Calculated properties

[HSE06] Co2Ag3Al3 (P4/mmm) (remark: doubtful): average volume per atom = 15.1 A^3/atom
[PBEsol] A15 RhCr₃, +0.5% biaxial strain in the (001) plane: average volume per atom = 12.0 A^3/atom